Calculated properties

r²SCAN gives a (1 1 0)-oriented surface of Sr-Ca-Mg compound Sr2Ca2Mg [I4/mmm] (5.9 Å thick layer) a density of states within about 0.2 eV of the Fermi energy of 1.080 states/eV per atom. HSE06 gives a (1 0 0)-oriented surface of HfCo4As2 (hafnium cobalt arsenide) [P4_2/mnm] (10.4 Å thick layer) a density of states within about 0.2 eV of the Fermi energy of 0.148 states/eV per atom, a spin polarization P close to the Fermi level of 23.71 % and a largest local magnetic moment (spin contribution) of 2.186 μB. HSE12s predicts that the (110) surface of RhPdNiAl [F-43m] (6.3 Å film) has a density of states within about 0.2 eV of the Fermi energy of 0.225 states/eV per atom, a spin polarization P close to the Fermi level of 11.48 % and a largest local magnetic moment (spin contribution) of 1.615 μB. MVS gives a (1 1 0)-oriented surface of Mg-Ag-Bi compound MgAgBi [F-43m] (7.0 Å thick layer) (remark: doubtful) a density of states within about 0.2 eV of the Fermi energy of 0.118 states/eV per atom.